formula, space group, case, functional, result
CaMgS2, #123, +3.6% biaxial strain in the (001) plane, PBEsol, E_strain 22.77 meV/atom; half-trace of the in-plane stress tensor (compression negative) 4.614 GPa
Hf2N2S, #71, -2.4% uniaxial strain along [010], PET-OMat-S (machine-learned potential), E_strain 6.178 meV/atom; applied uniaxial stress (σ > 0 for tension) -4.994 GPa
cinnabar (HgS), -, +0.75% uniaxial strain along [0001], r2SCAN+D3(BJ), E_strain 0.154 meV/atom; applied uniaxial stress (σ > 0 for tension) 0.300 GPa
WN, #221, -1% biaxial strain in the (001) plane, MACE-MPA-0 (machine-learned potential), E_strain 4.219 meV/atom; half-trace of the in-plane stress tensor (compression negative) -5.856 GPa
CaMgSeS, Amm2, -2.4% uniaxial strain along [010], PBEsol, E_strain 2.715 meV/atom; applied uniaxial stress (σ > 0 for tension) -1.570 GPa
ordered Ga0.5Al0.5N, #160, "+2% biaxial strain in the (0001) plane, other dimensions held", SCAN, E_strain 13.54 meV/atom; half-trace of the in-plane stress tensor (compression negative) 9.592 GPa
ordered In0.25Al0.75Sb, #25, -1.6% uniaxial strain along [100], vdW-DF2, E_strain 1.787 meV/atom; applied uniaxial stress (σ > 0 for tension) -1.044 GPa
Hf2PtS6, P-3m1, +2% uniaxial strain along [11-20], MACE-MPA-0+D3(BJ) (machine-learned potential), E_strain 3.412 meV/atom; applied uniaxial stress (σ > 0 for tension) 2.658 GPa
ZnGeO3, #38, +0.8% uniaxial strain along [010], rigid-ion Morse (force field), E_strain 0.550 meV/atom; applied uniaxial stress (σ > 0 for tension) 1.582 GPa
AlB3P2As2, P3m1, "+2% biaxial strain in the (0001) plane, other dimensions held", HSEsol, E_strain 10.51 meV/atom; half-trace of the in-plane stress tensor (compression negative) 5.787 GPa
CsCl-type IrAl, -, +0.75% biaxial strain in the (110) plane, MACE-MPA-0 (machine-learned potential), E_strain 2.058 meV/atom; half-trace of the in-plane stress tensor (compression negative) 3.155 GPa
orthorhombic KNbO3, -, -2.4% biaxial strain in the (001) plane, r2SCAN, E_strain 16.76 meV/atom; half-trace of the in-plane stress tensor (compression negative) -8.790 GPa
MgZn4Se2Te3, #160, +1% uniaxial strain along [1-100], PBEsol, E_strain 0.500 meV/atom; applied uniaxial stress (σ > 0 for tension) 0.605 GPa
ordered MgSe0.25Te0.75, #121, +0.8% biaxial strain in the (001) plane, LDA, E_strain 0.369 meV/atom; half-trace of the in-plane stress tensor (compression negative) 0.282 GPa
ordered Hg0.2Zn0.8Te, #160, +1.5% uniaxial strain along [1-100], vdW-DF-C09, E_strain 1.109 meV/atom; applied uniaxial stress (σ > 0 for tension) 0.796 GPa
ordered Zn0.5Cd0.5O, #123, +2.4% uniaxial strain along [001], MACE-MPA-0 (machine-learned potential), E_strain 2.561 meV/atom; applied uniaxial stress (σ > 0 for tension) 2.760 GPa